Calculated properties

| compound | system | method | remark | result |
|---|---|---|---|---|
| Si–N bond cleavage in the silicon nitride cluster model Si(OH)₃-N(SiH₃)₂ by F⁻ with NH₄⁺ in aqueous solution | associative route in 1 M pre-associated etchant with 3 extra explicit solvent waters | ωB97M-V/SMD//B3LYP-D4 | this method missed its lab check; ωB97M-V's Si-N barriers are far below those from measured etch rates | Gibbs energy barrier at 25 °C (largest rise from the reactants or any minimum reached first) 56.8 kJ/mol; log10 of the Eyring rate per bond in s⁻¹ (25 °C, 1 mol/L of preassociated etchant) 2.8 |
| the aqueous cleavage of the Si-O bond of Si(OSiH3)2(CH3)-OSiH3 (a cluster model of a low-k organosilicate) by HF2⁻ | 3 further explicit waters, etchant at 1 mol/L, associative path | ωB97M-V/C-PCM//B3LYP-D4 | this method missed its lab check | Gibbs energy barrier at 25 °C (largest rise from the reactants or any minimum reached first) 65.9 kJ/mol; log10 of the Eyring rate per bond in s⁻¹ (25 °C, 1 mol/L of etchant) 1.2 |
| reaction of the OH⁻ anion with B(OH)₂–OB(OH)₂ (model compound for B₂O₃) that cleaves the B–O linkage in water | 3 additional explicit water molecules, 1 M etchant, associative pathway, not the lowest path found | LC-ωPBE-D3(BJ)/SMD//B3LYP-D4 | this method missed its lab check | Gibbs energy barrier at 25 °C (largest rise from the reactants or any minimum reached first) 47.8 kJ/mol |
| wet-etch step in which HF and H₃O⁺ in water jointly break the Si-O bond of the SiO₂ cluster model SiF₃-OSiF₃ | 1 M pre-complexed etchant, +3 explicit H2O, associative route, alternative to the lowest route found | r²SCAN-D4/SMD//B3LYP-D4 | this method missed its lab check | Gibbs energy barrier at 25 °C (largest rise from the reactants or any minimum reached first) 41.0 kJ/mol |